DFT results

formula & space group & case & functional & remark & result \\
\hline
intermetallic CaTi₂Ga₄ & I4/mmm & - & DFT-r2SCAN & - & C33 107.7 GPa; C44 57.90 GPa; Poisson's ratio νH in the Hill approximation 0.256; aggregate compressional wave velocity VP 5.328 km/s; S-wave velocity of the polycrystalline material 3.050 km/s; Debye temperature from elastic wave velocities 386.9 K \\
Y2Mo2Ge2C & - & (100) film, about 9 Å thick (on the ordered crystal's own axes), with Nb for the outermost Mo & DFT-r2SCAN & - & workfunction 3.38 eV \\
TaPt & Cmcm & (110) surface, 10.8 Å film & TASK & - & average DOS within approximately ±0.2 eV of the Fermi level 0.724 states/eV per atom \\
magnesium gallium aluminum oxide (MgGaAlO₄) & Cm & neutral Al vacancy (6-fold site), supercell of 28 atoms & BEEF-vdW & - & net spin magnetic moment per cell 3 Bohr magnetons; largest atomic spin magnetic moment 0.578 Bohr magnetons \\
HfSeTe & P3̄m1 & isolated sheet, 3-layer stack & r2SCAN+rVV10 & - & IP 4.94 eV \\
Zn₂CdSTe₂ & Imm2 & Cl dopant on a S site, 1 out of 5 & DFT-r2SCAN & - & a-axis lattice constant 4.329 Å; b-axis length 4.314 Å; lattice constant c 18.08 Å; relative change in volume per atom 2.752 % \\
MnTlSbI₆ & P312 & (112̄0) slab, 3.8 Å thick film & DFT-PBEsol & - & magnetic moment 0.56 μB/atom \\
intermetallic W₅Ir₄Ni & P4/mmm & - & BEEF-vdW & - & average DOS within approximately ±0.2 eV of the Fermi level 0.565 states/eV per atom \\
A15 Ta3Au & Pm-3n & Sb substituting for Au, 1 in 16 & DFT-r2SCAN & - & a-axis lattice constant 5.214 Å; mean distance between the dopant and its 12 nearest neighbours 2.889 Å; relative change in volume per atom 0.263 % \\
Cu6Zn5Al & Cmmm & (010) surface, 12.6 Å film & SOGGA & - & theoretical band-gap energy 0.00 eV \\
tantalum iron boride (Ta₂FeB₂) & P4/mbm & - & mTASK & - & average DOS within approximately ±0.4 eV of the Fermi level 0.282 states/eV per atom; spin polarization P close to the Fermi level -1.69 %; largest atomic spin magnetic moment 2.580 Bohr magnetons \\
HfNb2VC4 & I4/mmm & (100) surface, 6.6 Å film & r2SCAN+SOC & doubtful: it includes the strain energy of another functional's geometry & surface energy γ 1.48 J m⁻² \\
intermetallic Sc₂NiIn & P4/mmm & neutral In vacancy, 32-atom cell, chemical potentials of the pure elements & DFT-PBEsol & - & formation energy 2.06 eV \\
magnesium cadmium oxide (MgCd₄O₅) & I4/mmm & (001) slab, 11.5 Å thick film & DFT-HSE06 & - & IP 5.27 eV \\
intermetallic ScZrRuIr & F4̄3m & - & mBEEF & - & average DOS within approximately ±0.4 eV of the Fermi level 0.335 states/eV per atom \\
PNF₂ & Cmc2₁ & - & PET-MAD-S 1.6+D3(BJ) (machine-learned potential) & - & modulus of rigidity (Hill average) 7.96 GPa; modulus of elasticity (Hill average) 20.89 GPa; Poisson's ratio νH in the Hill approximation 0.312 \\
calcium platinum germanide (CaPtGe) & Imm2 & (100) slab, 8.6 Å thick film & DFT-r2SCAN & - & average DOS within approximately ±0.2 eV of the Fermi level 0.395 states/eV per atom \\
intermetallic BaY₃Ru & - & slab model of the (001) surface, thickness ≈ 13 Å, indices referred to the ordered cell, La substituted for the outermost Ba & DFT-r2SCAN & - & magnetic moment 0.22 μB/atom \\
hafnium triselenide (HfSe₃) & P2₁/m & - & rev-vdW-DF2 & - & mean atomic volume 23.8 Å³ per atom \\
tin mercury sulfide (SnHgS₂) & P1̄ & - & DFT-r2SCAN & - & a-axis lattice constant 3.836 Å; b-axis length 5.342 Å; lattice constant c 9.780 Å; crystallographic density Dx 6.580 g/cm³; mean distance to the closest neighbouring atom 2.551 Å; min. internuclear distance 2.439 Å \\
Cd₄Se₃Te & Cm & - & DFT-PBEsol & - & mean atomic volume 29.7 Å³ per atom \\
Sb₂TeSeBr₂ & Pm & - & MACE-MPA-0+D3(BJ) (machine-learned potential) & - & mean atomic volume 32.4 Å³ per atom \\
intermetallic V₄Ru₄Ni₅ & I4/m & - & HISS & - & average DOS within approximately ±0.4 eV of the Fermi level 0.538 states/eV per atom \\
intermetallic MoFe₂Al & Fm3̄m & (110) slab, 4.1 Å thick film & DFT (LDA) & not the ground state & spin polarization P close to the Fermi level -19.16 %; largest atomic spin magnetic moment 0.651 Bohr magnetons \\